DFT results

r2SCAN+rVV10 run on CeDy3Rb4S8 (R-3m) finished: μ_Ce (excl. Dy 4f moments) = 0.99 μB